Computed values

At the r²SCAN+rVV10 level, wurtzite ZnS doped with 41.7% Ca on the cation sites (stress-free, one quasi-random Zn28Ca20S48 cell, single domain) (remark: not checked against measurements) shows an elastic modulus C11 of 58 GPa, an elastic modulus C12 of 42 GPa, an elastic modulus C13 of 40 GPa, an elastic modulus C33 of 62 GPa and an elastic modulus C44 of 17 GPa.

At the r2SCAN meta-GGA level, the polar Pca2₁ phase of Hf0.5Zr0.5O2 with 12.5 cat.% Tm and compensating vacancies on 3.12% of O sites (stress-free, one quasi-random Hf14Zr14Tm4O62 cell, single domain, axis 1 the long one and 3 along the polarization as counted from fluorite) (remark: not checked against measurements) shows an elastic modulus C11 of 328 GPa, an elastic modulus C22 of 382 GPa, an elastic modulus C33 of 387 GPa, an elastic modulus C23 of 131 GPa, an elastic modulus C13 of 109 GPa and an elastic modulus C12 of 139 GPa.

At the r²SCAN+rVV10 level, Si-substituted Pca2₁ Hf0.25Zr0.75O2, 3.12% of cation sites (stress-free, one quasi-random Zr24Hf7SiO64 cell, single domain, axis 1 the long one and 3 along the polarization as counted from fluorite) (remark: not checked against measurements) shows an elastic modulus C11 of 332 GPa, an elastic modulus C22 of 356 GPa, an elastic modulus C33 of 374 GPa, an elastic modulus C23 of 116 GPa, an elastic modulus C13 of 96 GPa and an elastic modulus C12 of 115 GPa.

At the HSE06 hybrid DFT level, wurtzite GaN with Cr on 4.17% of the cation sites (stress-free, one quasi-random Ga46Cr2N48 cell, single domain) (remark: not checked against measurements) shows an elastic modulus C11 of 319 GPa, an elastic modulus C12 of 177 GPa, an elastic modulus C13 of 101 GPa, an elastic modulus C33 of 385 GPa and an elastic modulus C44 of 92 GPa.